Calculated properties

## tetragonal Ga2AlBSb4 (I-42m, #121)
DFT-PBEsol results
formation energy from the elements: 0.06 eV/atom

## orthorhombic Zr2MnTi3Nb3Au3 (Cmm2, #35)
PET-OMat-S (machine-learned potential) results
formation energy from the elements: -0.21 eV/atom

## AgPdSn (R-3m)
DFT-r2SCAN results
formation energy from the elements: -0.21 eV/atom

## hexagonal Y2O3 (P6_3/mmc, #194)
DFT-HSE06 results
formation energy from the elements: -3.62 eV/atom
measured: Y2O3 (cubic, Ia-3): formation enthalpy -455.4 kcal/mol (298 K)